Calculated properties

Crystal & Case & Theory & Remark & E_sol per Ca (rocksalt CaO → monoclinic HfO2) [eV per Ca] \\
\hline
freestanding (100)-oriented Hf0.5Zr0.5O2 thin film 6 cation layers thick, cut from the ferroelectric orthorhombic Pca2_1 phase & polar axis c, Hf and Zr in alternate planes, 1×2 cell, bare, doped with 1 Ca for Hf and 1 O vacancy per 51 Å² cell, dopants in the middle layers & LDA on r2SCAN+rVV10 geometries & not checked against measurements; the doped film is only metastable; includes a rearrangement of a face & 1.063 \\